Benchmark for δ-Y2S3 (P21/m)

Cohesive energy
- calculated, r2SCAN: 5.82 eV/atom
- calculated, diffusion Monte Carlo on cohesion (with LDA's fixed nodes): 5.95 eV/atom
- calculated, r2SCAN+rVV10: 6 eV/atom
- lab: 5.91 eV per atom (heats of formation)

Band gap
- calculated, PBE0: 3.08 eV
- calculated, revPBE+D3: 1.45 eV
- calculated, B3LYP, on the r2SCAN structure: 2.85 eV
- calculated, HSE06 with spin-orbit coupling, on the r2SCAN structure: 2.38 eV
- calculated, HSE06: 2.38 eV
- calculated, r2SCAN+D4: 1.85 eV
- calculated, G0W0@HSE06, on the r2SCAN structure: 3.07 eV
- calculated, PBE: 1.50 eV
- calculated, r2SCAN with spin-orbit coupling, on the r2SCAN structure: 1.87 eV
- calculated, r2SCAN: 1.87 eV
- calculated, r2SCAN0, on the r2SCAN structure: 3.33 eV
- calculated, PBEsol: 1.31 eV
- calculated, LDA: 1.20 eV
- calculated, revPBE: 1.62 eV
- lab: 2.58 eV (monoclinic)